Computed values

## Pb2Mg2SSe3 (P4mm), at 3 GPa
WC results
reciprocal of the direction-averaged inverse hole effective mass: 0.364 m_0

## SiSe2 (silicon diselenide) (No. 20)
rev-vdW-DF2 results
reciprocal of the direction-averaged inverse hole effective mass: 1.712 m_0

## PtN2 (Pa-3), +1.6% biaxial strain in the (001) plane
WC results
reciprocal of the direction-averaged inverse hole effective mass: 0.238 m_0

## Al2SSe2 (I41md), -1.2% uniaxial strain along [110]
rSCAN results
reciprocal of the direction-averaged inverse hole effective mass: 0.555 m_0

## Ca4Bi2O (I4/mmm), +3.6% shear strain between [001] and [100]
r²SCAN results
reciprocal of the direction-averaged inverse hole effective mass: 0.237 m_0
E(ε) − E(0): 3.054 meV per atom
shear stress: 1.015 GPa

## SnZnNa2Se4 (No. 121), pressurized to 2 GPa
PBEsol results
reciprocal of the direction-averaged inverse hole effective mass: 0.547 m_0

## C4H4N8O2 (No. 14), [001] axis strained uniaxially by +1.2%
r2SCAN+D3(BJ) results
remark: doubtful
reciprocal of the direction-averaged inverse hole effective mass: 3.212 m_0

## Cs2InCl5 (P4/mmm), -1% uniaxial strain along [100]
PBEsol results
remark: doubtful
reciprocal of the direction-averaged inverse hole effective mass: 1.541 m_0